With rev-vdW-DF2//r²SCAN+rVV10, we obtain for the etch step (*N)2(*NH)SiF + HF(g) + H2O(g) → (*N)(*NH)SiF2 + *NH + H2O(g) (HF breaking the Si-N back bond (to *N), with H2O as the proton's relay) on amorphous Si3N4 slab bearing 4.3 NH2 and 4.3 NH per square nanometer of surface (Si site, starting coordination 1 F (1.61 Å) + 3 N (1.70, 1.78, 1.82 Å), rupture of the 1.78 Å bond, lateral cell area 1.16 nm²) (remark: not checked against measurements; one patch of a glass that a learned potential made; one site of one small amorphous model; the surface is metastable, as it has a lower form) a combined adsorption energy E_ads of both molecules in the pre-reaction complex (negative if favourable) of -1.33 eV and a rxn energy (sep. reactants → sep. products, best site found) of -1.90 eV. Calculations on Pt on Hf's site in HfZrO4 (space group Pc) (net spin 0 μB at charge -2 and 1 μB at charge -3, in a metastable form at charge -3) with r2SCAN (remark: one charge is never the lowest (negative U); from an extrapolated curve; such values missed their lab check) yield a structural relaxation energy of the q = -3 state from the atomic positions of the q = -2 state of 1.12 eV and a mean number of phonons emitted (Huang–Rhys factor) on relaxing in charge state -3 from the charge -2 geometry of 27. Calculations on the oxidation of SiH(GeH3)(OH)–GeH3 (SiGe model cluster) at the Si–Ge bond by CH3COOOH(aq) (3 additional explicit water molecules, 1 M etchant, stepwise oxidation) with ωB97M-V/C-PCM//B3LYP-D4 (remark: this method missed its lab check) yield a G_rel of the reactant complex (RC) at 25 °C, with the infinitely separated reactants set to zero of 23.1 kJ/mol, a G(first intermediate, adduct) − G(separated reactants) at 25 °C of 76.1 kJ/mol, a free energy of intermediate 2 (an adduct) with respect to the isolated reactants at 25 °C of 33.0 kJ/mol, a Gibbs energy of the third transition state relative to the separated reactants (Si-O forms, Ge-O forms, Si-Ge breaks and O-O breaks, 25 °C) of 85.5 kJ/mol and a relative Gibbs energy of the post-reaction complex (25 °C, separated reactants as zero) of -432.2 kJ/mol. With LAK on r²SCAN geometries, we obtain for In2O3 (Ia-3) with Sn on 6.25% of the In sites (1.9×10²¹ cm⁻³) (periodic array of neutral dopants, site beside 6 O, at the undoped r2SCAN lattice, site symmetry -3, no spin-orbit coupling) (remark: not checked against measurements; another form is close in energy, and other methods may prefer it) a free-electron count per dopant of 1. Calculations on an extra Cl atom in amorphous WSi2 (mean over cells, most stable site half filled in equilibrium with ideal Cl2 gas) with r2SCAN (remark: not checked against measurements; the glass itself settled at a site, which makes this unsure; a site's energy may be too low, if the glass itself settled; a most stable site has a host atom moved to another place, and a lower one may have been missed; a learned potential made the glass) yield a lg(p_gas/bar) at 25 °C of 34.1, a lg(p_gas/bar) at 100 °C of 29.2 and a lg(p_gas/bar) at 400 °C of 20.3. With ωB97X-D3(BJ), we obtain for the gas-phase ligand exchange Rh(CH2CHCHCH2)Cp + AlH3 → RhH(CH2CHCHCH2) + AlH2Cp a Rh-H bond length in the first product (bond formed by the reaction) of 1.59 Å, a Mayer bond order of the new Rh-H bond in the first product of 0.90, a Rh Hirshfeld charge (first product) of 0.24 e, a r(Al–C) for the bond formed in the second product of 2.23 Å, a second-product Mayer bond order for the newly created Al–C bond of 1.88 and an Al Hirshfeld charge (product 2) of 0.40 e. With PBEsol, we obtain for ZrRhGe (space group Pnma) (r2SCAN structure, axes b < a < c) a Sharvin conductance per unit area through the (111) plane of 0.453 ×10¹⁵ S/m². Calculations on lanthanum replacing hafnium (LaHf) in monoclinic hafnium(IV) oxide (space group P2_1/c) (charge 0, spin 1/2, about C1 symmetry, nucleus: Hf with 7 O at 2.00 to 2.30 Å, 2.1 Å from the atom with the most spin) with HSE06 (remark: the isotropic part lacks core polarization) yield an isotropic hyperfine coupling constant of ¹⁷⁷Hf of -23.7 MHz and a dipolar ¹⁷⁷Hf hyperfine coupling constant T (A∥ = a_iso + 2T) of -1.11 MHz. With ωB97M-V//r²SCAN+rVV10, we obtain for SiH2I2 adsorbed on dehydrated a-SiO2 with strained, exposed Si sites and a free OH density of 1.4 nm⁻² (adsorbed without dissociation, 0.69/nm²) (remark: the same calculation in r2SCAN+rVV10 missed its lab check; one small patch, and a learned potential made the glass; the surface is metastable, as it has a lower form; at best metastable, as a reacted form is lower in r2SCAN+rVV10) an E_ads (negative for stable adsorption) of -0.75 eV. Calculations on the reaction Pt(CH3)3Cp(g) + SiH3CH3(g) → PtSi(s) + CpH(g) + 2 C2H4(g) + 3 H2(g) with ωB97M-V with measured sublimation enthalpies and rev-vdW-DF2's formation energy of the solid (remark: this method missed its lab check) yield an enthalpy of reaction at 298 K of -1.07 eV. With r2SCAN, we obtain for the nitrogen–silicon complex (NO–SiIn) in bixbyite diindium trioxide (space group Ia-3) (charge 0, C1 symmetry, local vibrational mode: the 7th highest of 7 found about its light atoms, mostly of atoms other than the defect's N and Si, in a phonon gap) (remark: its lab check passed, but had no case like this; the structure may be metastable in r2SCAN; may lie within the host's longitudinal optical band) a harmonic frequency of 266 cm-1. With PBEsol, we obtain for Si migration by the interstitial mechanism in cubic Y2O3 (space group Ia-3) (path: the lowest for long-range travel, charge +4) (remark: not checked against measurements) a migration barrier Em of 2.80 eV, a migration volume (positive if pressure raises the barrier) of -4.5 Å^3, a lowest slope of migration energy vs. tensile biaxial strain in the (001) plane among hop orientations of -23 meV/%, a strain derivative of the migration barrier for biaxial strain in the (001) plane (tensile positive), maximum over orientations of 83 meV/%, a minimum strain derivative of the migration barrier over orientations, uniaxial stress along [110] (tensile strain positive) of -52 meV/% and a (∂Em/∂ε)_max over orientations, uniaxial stress along [110], tension positive of 84 meV/%.